Computed values

Crystal	Symmetry	Case	Method	Remark	Result	lab value
Pd6LaTe2	No. 8	neutral Pd_Te defect (5-fold site), 36-atom cell	HISS	-	density of states within about 0.4 eV of the Fermi level 0.374 states/eV per atom	-
Cd3Hg3S5Te	Cm	neutral Te-on-S antisite (site 3 of 3), 36-atom cell	TASK	-	calculated widest gap near the Fermi level 1.251 eV; calculated gap between filled and empty levels 1.251 eV	-
Cu2PrGe2	No. 139	-	PBEsol+SOC	-	density of states within about 0.2 eV of the Fermi level 1.938 states/eV per atom; largest spin moment on one atom 1.865 μB; largest orbital moment on one atom, in size 1.636 μB	ordered moment = 2.53 μB (for Pr)
Sr2Ag2In	C2/c	(100) surface, 20.5 Å film	DFT (PBEsol)	-	density of states within about 0.2 eV of the Fermi level 0.601 states/eV per atom	-
ordered In0.5Ga0.5MnO3	No. 146	-	r2SCAN meta-GGA	-	lattice constant a 5.124 Å; lattice constant c 14.03 Å	-
Au3Ag5O8	No. 2	-	MACE-MPA-0 (machine-learned potential)	-	energy of formation -0.2 eV per atom	-
Ru8Si3Ge9	P1	-	r2SCAN meta-GGA	doubtful: the cells may differ in a second way, such as a distortion that only some of them made, so their differences needn't come from the stated change	hole mass (harmonic mean over directions) 0.285 m_e; energy of mixing from Ru2Ge3 and Ru2Si3 in the P-4c2 structure 8.626 meV/atom	-
HgAg2I4	No. 121	(101) surface plane, 5.7 Å film	DFT (PBEsol)	-	electron affinity 3.9 eV	-
Au2SiSb5Se6	No. 1	middle pair	PET-OMat-S (machine-learned potential)	doubtful: the cells may differ in a second way, such as a distortion that only some of them made, so their differences needn't come from the stated change	interaction energy of the pair (negative for attraction) 0.023 eV	-
Pt14RhW	No. 123	neutral V_Pt defect (site 2 of 5), 32-atom cell	DFT (PBEsol)	-	density of states within about 0.4 eV of the Fermi level 1.204 states/eV per atom	-
Chevrel-phase Mo6YSe8	-	P_Se defect (next to 3 Mo and 1 Y), 1 in 16	HSE06 hybrid DFT	-	density of states within about 0.4 eV of the Fermi level 0.251 states/eV per atom	-
ordered Ba0.5Sr1.5NiO4	No. 38	-	r2SCAN meta-GGA	-	density of states within about 0.4 eV of the Fermi level 0.729 states/eV per atom; spin polarisation near the Fermi level -20.29 %; largest spin moment on one atom 0.539 μB	-